* NiY$_4$B$_{14}$ (P4/mnc): r2SCAN unscreened Drude plasma frequency ħω_p 2.42 eV, lowest unscreened intraband plasma energy over electric-field directions 2.18 eV, energy of the lowest plasmon mode 18.88 eV, fraction of incident sunlight absorbed by an opaque specimen 50 %, T$_{vis}$ of a 10 nm film 40 %, hyperbolic bandwidth 0.00 eV
* Sc5Ag4Ga (P4/mmm): r2SCAN unscreened Drude plasma frequency ħω_p 4.17 eV, lowest unscreened intraband plasma energy over electric-field directions 3.22 eV, energy of the lowest plasmon mode 11.58 eV, plasmonic FOM (−Re ε/Im ε) at 633 nm 0.26, fraction of incident sunlight absorbed by an opaque specimen 44 %, T$_{vis}$ of a 10 nm film 42 %
* AuMnLaGe$_2$ (I-4m2): r2SCAN unscreened Drude plasma frequency ħω_p 3.43 eV, energy of the lowest plasmon mode 13.86 eV, fraction of incident sunlight absorbed by an opaque specimen 49 %, T$_{vis}$ of a 10 nm film 22 %, hyperbolic bandwidth 0.00 eV, average interband dielectric loss factor ε″ over the 800–2500 nm band 25
* L12 Pd$_3$Lu: r2SCAN unscreened Drude plasma frequency ħω_p 4.95 eV, energy of the lowest plasmon mode 10.20 eV, fraction of incident sunlight absorbed by an opaque specimen 51 %, T$_{vis}$ of a 10 nm film 24 %, average interband dielectric loss factor ε″ over the 800–2500 nm band 7.7
* NiYAs (P-6m2): r2SCAN unscreened Drude plasma frequency ħω_p 3.94 eV, lowest unscreened intraband plasma energy over electric-field directions 3.77 eV, energy of the lowest plasmon mode 15.62 eV, plasmonic FOM (−Re ε/Im ε) at 633 nm 0.19, fraction of incident sunlight absorbed by an opaque specimen 54 %, T$_{vis}$ of a 10 nm film 46 %
* Al$_2$NiNb$_6$ (P-62m): r2SCAN unscreened Drude plasma frequency ħω_p 2.89 eV, lowest unscreened intraband plasma energy over electric-field directions 2.05 eV, energy of the lowest plasmon mode 19.05 eV, fraction of incident sunlight absorbed by an opaque specimen 40 %, T$_{vis}$ of a 10 nm film 18 %, hyperbolic bandwidth 0.00 eV
* HgNi$_4$Np (F-43m): r2SCAN unscreened Drude plasma frequency ħω_p 1.80 eV, energy of the lowest plasmon mode 11.74 eV, fraction of incident sunlight absorbed by an opaque specimen 41 %, T$_{vis}$ of a 10 nm film 20 %, average interband dielectric loss factor ε″ over the 800–2500 nm band 49
* AlGa$_3$Ag$_2$ (C2/m): r2SCAN unscreened Drude plasma frequency ħω_p 5.53 eV, lowest unscreened intraband plasma energy over electric-field directions 4.58 eV, energy of the lowest plasmon mode 11.90 eV, plasmonic FOM (−Re ε/Im ε) at 633 nm 0.71, fraction of incident sunlight absorbed by an opaque specimen 23 %, T$_{vis}$ of a 10 nm film 12 %
* RuNi$_2$Y$_3$ (P4/mmm): r2SCAN unscreened Drude plasma frequency ħω_p 4.44 eV, lowest unscreened intraband plasma energy over electric-field directions 3.95 eV, energy of the lowest plasmon mode 10.59 eV, plasmonic FOM (−Re ε/Im ε) at 633 nm 0.31, fraction of incident sunlight absorbed by an opaque specimen 41 %, T$_{vis}$ of a 10 nm film 35 %
* Ag7Au2In2 (C2/m): r2SCAN unscreened Drude plasma frequency ħω_p 6.60 eV, lowest unscreened intraband plasma energy over electric-field directions 6.40 eV, plasmonic FOM (−Re ε/Im ε) at 633 nm 2.4, fraction of incident sunlight absorbed by an opaque specimen 18 %, T$_{vis}$ of a 10 nm film 37 %, hyperbolic bandwidth 0.00 eV
* Pd5Ag2Zn (I4/mmm): r2SCAN unscreened Drude plasma frequency ħω_p 5.21 eV, lowest unscreened intraband plasma energy over electric-field directions 5.16 eV, plasmonic FOM (−Re ε/Im ε) at 633 nm 0.57, fraction of incident sunlight absorbed by an opaque specimen 31 %, T$_{vis}$ of a 10 nm film 28 %, hyperbolic bandwidth 0.00 eV
* AlPd$_4$MgLi$_2$ (R-3m): r2SCAN unscreened Drude plasma frequency ħω_p 5.79 eV, energy of the lowest plasmon mode 15.33 eV, plasmonic FOM (−Re ε/Im ε) at 633 nm 0.73, fraction of incident sunlight absorbed by an opaque specimen 29 %, T$_{vis}$ of a 10 nm film 33 %, hyperbolic bandwidth 0.00 eV
* La2Cu3Ga (Pmm2): r2SCAN unscreened Drude plasma frequency ħω_p 3.78 eV, lowest unscreened intraband plasma energy over electric-field directions 3.01 eV, energy of the lowest plasmon mode 12.19 eV, plasmonic FOM (−Re ε/Im ε) at 633 nm 1.0, fraction of incident sunlight absorbed by an opaque specimen 34 %, T$_{vis}$ of a 10 nm film 41 %
* PtIrNi (P4/nmm): r2SCAN unscreened Drude plasma frequency ħω_p 6.12 eV, lowest unscreened intraband plasma energy over electric-field directions 5.20 eV, plasmonic FOM (−Re ε/Im ε) at 633 nm 0.82, fraction of incident sunlight absorbed by an opaque specimen 22 %, T$_{vis}$ of a 10 nm film 15 %, hyperbolic bandwidth 0.00 eV
* Mg3CuGa12 (P4/mmm): r2SCAN unscreened Drude plasma frequency ħω_p 8.75 eV, lowest unscreened intraband plasma energy over electric-field directions 7.96 eV, energy of the lowest plasmon mode 13.75 eV, plasmonic FOM (−Re ε/Im ε) at 633 nm 2.4, fraction of incident sunlight absorbed by an opaque specimen 12 %, T$_{vis}$ of a 10 nm film 11 %
* In$_7$Ir$_2$La (I4/mmm): r2SCAN unscreened Drude plasma frequency ħω_p 4.66 eV, lowest unscreened intraband plasma energy over electric-field directions 3.98 eV, energy of the lowest plasmon mode 12.30 eV, plasmonic FOM (−Re ε/Im ε) at 633 nm 0.47, fraction of incident sunlight absorbed by an opaque specimen 38 %, T$_{vis}$ of a 10 nm film 31 %
* AuSc3N2 (P6_3/mmc, hexagonal): r2SCAN unscreened Drude plasma frequency ħω_p 3.23 eV, lowest unscreened intraband plasma energy over electric-field directions 2.25 eV, energy of the lowest plasmon mode 12.50 eV, plasmonic FOM (−Re ε/Im ε) at 633 nm 0.24, fraction of incident sunlight absorbed by an opaque specimen 52 %, T$_{vis}$ of a 10 nm film 54 %
* RhNi$_2$Ge (P4/mmm): r2SCAN unscreened Drude plasma frequency ħω_p 3.18 eV, lowest unscreened intraband plasma energy over electric-field directions 2.75 eV, energy of the lowest plasmon mode 17.92 eV, plasmonic FOM (−Re ε/Im ε) at 633 nm 0.12, fraction of incident sunlight absorbed by an opaque specimen 36 %, T$_{vis}$ of a 10 nm film 14 %
* InHg (R-3m): r2SCAN unscreened Drude plasma frequency ħω_p 9.22 eV, lowest unscreened intraband plasma energy over electric-field directions 8.99 eV, energy of the lowest plasmon mode 9.31 eV, plasmonic FOM (−Re ε/Im ε) at 633 nm 1.2, fraction of incident sunlight absorbed by an opaque specimen 17 %, T$_{vis}$ of a 10 nm film 21 %
* AlIrFeV (F-43m): r2SCAN unscreened Drude plasma frequency ħω_p 2.65 eV, energy of the lowest plasmon mode 20.26 eV, fraction of incident sunlight absorbed by an opaque specimen 43 %, T$_{vis}$ of a 10 nm film 18 %, average interband dielectric loss factor ε″ over the 800–2500 nm band 38
* Sn$_2$Ga$_2$Y$_5$ (Cmce): r2SCAN unscreened Drude plasma frequency ħω_p 1.92 eV, lowest unscreened intraband plasma energy over electric-field directions 1.81 eV, energy of the lowest plasmon mode 13.50 eV, plasmonic FOM (−Re ε/Im ε) at 633 nm 0.14, fraction of incident sunlight absorbed by an opaque specimen 48 %, T$_{vis}$ of a 10 nm film 40 %
* LiCoGe (P4/nmm): r2SCAN unscreened Drude plasma frequency ħω_p 3.22 eV, lowest unscreened intraband plasma energy over electric-field directions 2.06 eV, energy of the lowest plasmon mode 16.60 eV, plasmonic FOM (−Re ε/Im ε) at 633 nm 0.14, fraction of incident sunlight absorbed by an opaque specimen 49 %, T$_{vis}$ of a 10 nm film 28 %
* Zr$_2$NiN$_2$ (I4/mmm): r2SCAN unscreened Drude plasma frequency ħω_p 4.79 eV, lowest unscreened intraband plasma energy over electric-field directions 3.54 eV, energy of the lowest plasmon mode 16.08 eV, fraction of incident sunlight absorbed by an opaque specimen 51 %, T$_{vis}$ of a 10 nm film 39 %, hyperbolic bandwidth 0.00 eV
* Y5Ge2Bi2 (Cmce): r2SCAN+rVV10 unscreened Drude plasma frequency ħω_p 1.74 eV, lowest unscreened intraband plasma energy over electric-field directions 1.29 eV, energy of the lowest plasmon mode 14.54 eV, fraction of incident sunlight absorbed by an opaque specimen 56 %, T$_{vis}$ of a 10 nm film 32 %, hyperbolic bandwidth 0.00 eV